DFT results

Within r²SCAN, Nb2Fe3Al(11-23) (P63/mmc) is found to have a surface energy σ of 2.68 J/m^2. pyrochlore Gd2Zr2O7(331) was studied in r²SCAN, where its surface energy σ equals 1.23 J/m^2. Within r²SCAN+rVV10, YNiBN(001) (P4/nmm) (ISPIN = 1) is found to have a surface energy σ of 1.48 J/m^2. Within r²SCAN+rVV10, Sc3PN(011) (Cmcm) is found to have a surface energy σ of 1.60 J/m^2. Within r²SCAN+rVV10, BaPb3O4(11-20) (P-62c) is found to have a surface energy σ of 0.58 J/m^2. Within r²SCAN, Al10Ge2O19(021) (Cmc21) is found to have a surface energy σ of 1.25 J/m^2. Within r²SCAN+rVV10, the (01-13) surface of AlSiCN (P3m1) (remark: may be polar) is found to have a surface energy σ of 3.27 J/m^2. Within r²SCAN, Zr2Cu(11-2) (C2/m) is found to have a surface energy σ of 1.68 J/m^2.